Simulation summary

Ag<sub>3</sub>Sn [#59], slip by [010] on (201), between atomic planes 1.70 Å apart, axes b < c < a; r2SCAN; magnitude of the slip displacement vector: 4.806 angstrom